Simulation summary

Compound & Case & Functional & Shortest As–B interatomic distance [Å] & As–B stretching force constant for the nearest B atom [eV/Å²] & Shortest As–P interatomic distance [Å] & As–P stretching force constant for the nearest P atom [eV/Å²] & 2nd to 3rd shortest As–B interatomic distance [Å] & k_stretch(As–B) for the 2nd–3rd closest B atoms to As [eV/Å²] \\
\hline
cubic BP & As_i, defect charge of +1 & r²SCAN & 1.94 & 14.7 & 2.09 & 20.9 & 2.24 & 3.6 \\